formula	symmetry	system	theory	relative energy vs. Cmc21 ordering [meV atom⁻¹]
AlTaO₄	No. 1	Cm configuration, 62% heteroatomic pairs	DFT (r2SCAN)	-75.91